Simulation summary

With PBE0@PBE, we obtain for Ga<sub>5</sub>AlP<sub>6</sub> (Cm) ((001) in-plane biaxial strain of +1%) a calculated band gap of 2.9 eV.